{"formula": "orthorhombic (Pca2_1) Hf0.5Zr0.5O2(001) ferroelectric capacitor with N-terminated TiN(111) electrodes at zero bias", "case": "8 cation planes thick, ordered alloy, rock-salt TiN strained to fit the film, abrupt single-domain model, polarization counted from cubic fluorite, with 1/2 H added for each outermost cation at its top interface, polarized away from the top interface", "xc": "r2SCAN+rVV10", "remark": "not checked against measurements; an electrode reconstructed; an electrode reconstructed in the reference capacitor; includes any change in the interface's reconstruction", "hydrogenation energy of the interface relative to the stoichiometric one, referenced to H2 at 0 K, uncorrected [eV per H added]": -1.17}
{"formula": "slab of Pca2_1 Hf0.5Zr0.5O2(111) in contact on both sides with the (111) surface of short-circuited rhodium electrodes", "case": "6 cation planes thick, ordered alloy, fcc Rh strained to fit the film, abrupt single-domain model, polarization counted from cubic fluorite, with 1/2 H added for each outermost cation at its top interface, polarized toward the top interface", "xc": "PBEsol with a finer k-mesh on r2SCAN+rVV10 geometries", "remark": "not checked against measurements; includes any change in the interface's reconstruction", "hydrogenation energy of the interface relative to the stoichiometric one, referenced to H2 at 0 K, uncorrected [eV per H added]": -0.61}